Compound & Symmetry & Theory & net magnetic moment μ [μB/atom] \\
\hline
orthorhombic molybdenum oxide Mo2O3 & Pbca, No. 61 & r2SCAN+U & 0.0 \\
triclinic lithium indium nitride Li9In2N5 & P-1, No. 2 & r2SCANh & 0.0 \\